Computed values

r2SCAN+rVV10 predicts that a-Sn0.46In0.24Ge0.22Al0.08O1.84 (remark: a learned potential made the glass) has a high-frequency relative permittivity (ε_∞) of 3.94 and a static relative permittivity of 13.0. r2SCAN+rVV10 predicts that amorphous Nb59Ti18Ba13Si10 oxide (remark: a learned potential made the glass) has a high-frequency relative permittivity (ε_∞) of 4.18 and a static relative permittivity of 23.6. r2SCAN+rVV10 predicts that a-Hf0.65Si0.22Y0.13O1.94 (remark: a learned potential made the glass) has a high-frequency relative permittivity (ε_∞) of 3.83 and a static relative permittivity of 15.2. r2SCAN+rVV10 predicts that a-Al0.45Si0.25Ge0.19La0.11O1.72 (remark: a learned potential made the glass) has a high-frequency relative permittivity (ε_∞) of 2.81 and a static relative permittivity of 9.44.